Simulation summary

With r²SCAN-D4/SMD//B3LYP-D4, we obtain for the reaction of H3O⁺(aq) with the Ta2O5 model cluster TaO(OH)2-OTaO(OH)2 that hydrolyzes the Ta–O bond (microsolvated by 2 additional H2O, c(etchant) = 1 mol/L, bond hydrolysis) (remark: this method missed its lab check; the change with temperature is unreliable; the metal has fewer neighbors than in many solids, so may react far more easily than its film; the metal may hold too few waters; ωB97M-V's barriers on metals are below measured ones; forms with a further bridge, which can be much lower, were left out) a decadic logarithm of the Eyring–Polanyi rate per bond in s⁻¹ at 80 °C with etchant at 1 mol dm⁻³ of 3.0 and a decadic logarithm of the Eyring–Polanyi rate per bond in s⁻¹ at 160 °C with etchant at 1 mol dm⁻³ of 4.7.